We ran CAM-B3LYP on a tin-for-copper substitution in chalcopyrite copper aluminum disulfide (space group I-42d) (1 of 10 replaced) and found that its net spin magnetic moment per cell is 1 μ_B and its largest on-site spin moment is 0.290 μ_B.

When trigonal Fe2Co (space group P-3m1) is calculated with MACE-MPA-0 (machine-learned potential), the average volume per atom is 11.7 Å³/atom.

When a lead-for-tin substitution in tetragonal Ni2AuSn (space group I4/mmm) (1 of 8 replaced) is calculated with r²SCAN, the energy of substitution is 0.91 eV.

When a neutral As vacancy in In2AlPAs2 (space group P-3m1) (24-atom cell, from the pure elements) is calculated with GGA-PBEsol, the E_form is 0.57 eV.

We ran GGA-PBEsol on neutral antisite nickel on the tin sublattice in cubic HfRhNiSn (space group F-43m) (32-atom supercell) and found that its D(E) averaged from about 0.4 eV below to about 0.4 eV above E_F is 0.724 states/eV per atom.

We ran rVV10 on rhombohedral Cu2TeBr6 (space group R-3) and found that its softest optical mode frequency at q = 0 (negative if unstable) is 42.08 cm-1.

We ran r²SCAN on the (001) facet of monoclinic Zn4Ga5Al2 (space group C2/m) (thickness t = 12.1 Å) and found that its D(E) averaged from about 0.2 eV below to about 0.2 eV above E_F is 0.348 states/eV per atom.

We ran WC on tetragonal La4RhPd (space group P4/mcc) (remark: doubtful: it includes the strain energy of another functional's geometry) and found that its E_f is -0.46 eV/atom.

When a neutral Al-on-Ti antisite in TiAl3 (space group P63/mmc) (48-atom cell, Ti-rich) is calculated with GGA-PBEsol, the E_form is 1.84 eV.

We ran r²SCAN on neutral antisite aluminum on the hafnium sublattice in cubic HfTaAl4 (space group F-43m) (48-atom supercell) and found that its D(E) averaged from about 0.4 eV below to about 0.4 eV above E_F is 0.419 states/eV per atom.

We ran GGA-PBEsol on hexagonal Ta2Ti (space group P63/mmc) and found that its D(E) averaged from about 0.4 eV below to about 0.4 eV above E_F is 1.174 states/eV per atom.

We ran GGA-PBEsol on the (10-10) facet of hexagonal ZrCrGe (space group P-62m) (thickness t = 5.8 Å) and found that its magnetization M is 0.73 Bohr magnetons per atom.

We ran PBEsol+DMFT on A15 Mo3Pt (space group Pm-3n) and found that its maximum long-time d-shell magnetic moment in the paramagnetic phase is 0.124 μ_B and its instantaneous d-shell moment (maximum over sites) is 1.779 μ_B.

We ran HSE on the (010) facet of η-AuSn4 (space group Ccce) (thickness t = 11.8 Å) (remark: doubtful: it includes the strain energy of another functional's geometry) and found that its surface energy per unit area is 0.40 J/m^2.

We ran HSE on neutral antisite gold on the silver sublattice in monoclinic AuAgCuIn3 (space group C2/m) (36-atom supercell) and found that its D(E) averaged from about 0.4 eV below to about 0.4 eV above E_F is 0.289 states/eV per atom.

We ran GGA-PBEsol on a 2D sheet of In8S11Br and found that its lattice constant a is 7.866 Å, its length of lattice vector b is 12.87 Å and its thickness t measured between outermost atomic centres is 7.417 Å.

When the (110) surface of rock-salt PbTe (space group Fm-3m) (6.8 Å film) is calculated with r2SCAN+rVV10, the ionization energy is 4.56 eV. In the lab, PbTe (Fm-3m) shows an ionisation energy of 5 eV (photoemission threshold).

We ran MACE-MPA-0 (machine-learned potential) on a vanadium-for-titanium substitution in cubic Ti4Ir7Si6 (space group Im-3m) (1 of 8 replaced) and found that its energy of substitution is 1.35 eV.

We ran rev-vdW-DF2 on monoclinic Al2InGaTeSe3 (space group Pm) and found that its orientationally averaged effective hole mass (harmonic average) is 0.330 m_e and its mixing energy relative to In3GaTeSe3 and Al3GaTeSe3 in the R3m structure is -11.08 meV atom⁻¹.

We ran r2SCAN+SOC on the (110) facet of orthorhombic Ta2MoN3 (space group Pmc21) (thickness t = 8.2 Å) and found that its D(E) averaged from about 0.2 eV below to about 0.2 eV above E_F is 0.360 states/eV per atom.

We ran mBJ on monoclinic Hg2TeO4 (space group P2/c) and found that its orientationally averaged effective hole mass (harmonic average) is 0.904 m_e.

We ran PET-OMat-S (machine-learned potential) on Ag substituting for Nb in fergusonite LaNbO4 (space group C2/c) (1 in 4) (remark: doubtful) and found that its energy of substitution is 12.22 eV.

When the (010) facet of monoclinic TlHfS2F (space group P21/m) (thickness t = 5.5 Å) is calculated with GGA-PBEsol, the E_vac − E_CBM is 4.47 eV.

We ran GGA-PBEsol on P substituting for S (site 1 of 2) in Zn4S2SeTe (space group Pm) (under -2.4% of biaxial strain in the (001) plane ({10-10} on the underlying hexagonal axes), 1 in 8) and found that its lattice constant a is 6.349 Å, its length of lattice vector b is 3.866 Å, its lattice constant c is 7.000 Å, its doped-site bond distance d_avg, averaged over the 4 nearest neighbours is 2.282 Å and its volume change per atom is 0.109 %.